DFT results

| compound | symmetry | case | method | remark | result |
|---|---|---|---|---|---|
| Pt₃Cu₂ | P4/m | neutral Cu-on-Pt antisite (next to 4 Cu and 8 Pt), in the platinum-rich limit, using a cell of 30 atoms | TM | doubtful: it includes the strain energy of another functional's geometry | E_form 0.1 eV |
| CaNbO₃ | R3c | (11-20)-oriented surface, 8.3 Å thick layer | BEEF-vdW | - | average DOS within approximately ±0.2 eV of the Fermi level 0.396 states/eV per atom |
| Sr₄Ag | I4/m | (101)-oriented surface, 11.2 Å thick layer | DFT-HSE06 | - | average DOS within approximately ±0.2 eV of the Fermi level 0.957 states/eV per atom |
| Al₃In₂As₂Sb₃ | Cm | - | vdW-DF2 | doubtful: it includes the strain energy of another functional's geometry | formation enthalpy -0.3 eV atom⁻¹ |